Calculated properties

formula; symmetry; system; method; remark; E_vac − E_VBM [eV]
BiSbTe3; -; neutral Bi-on-Sb antisite in a sheet, 20-atom cell; PBE; -; 5.22
GaSc2N3; P-3m1; (10-10) surface, 8.2 Å film; PW91; -; 4.32
ordered TiNCl₀.₇₅Br₀.₂₅; Fmm2; atomically thin sheet, thickness 1 layer; PBE0; doubtful; 7.55
SnGeH; -; sheet, with Br for the outermost H; PBEsol; doubtful: the k-points may have missed a band edge, or a crossing of bands; 5.87
ordered InSe₀.₅S₀.₅; R3m; atomically thin sheet, 3-layer slab; optB88-vdW; doubtful; 5.85
cubic diamond (C); -; (111) slab, 6.2 Å film with H-terminated surfaces; RPBE; -; 3.72
β-InSe; -; atomically thin sheet, thickness 1 layer; HSE06@PBE; -; 6.45
chalcopyrite CuInTe₂; -; (110) slab, film 6.5 angstroms in thickness; LDA; -; 4.98